Calculated properties

compound	symmetry	system	theory	harmonic mean of the directional hole effective masses [m₀]
ZnCdSSe	No. 25	at 1 gigapascals	LDA (VWN)	0.216
Al2PAs	P3m1	+1% uniaxial strain along [0001]	r2SCAN+D3(BJ)	0.389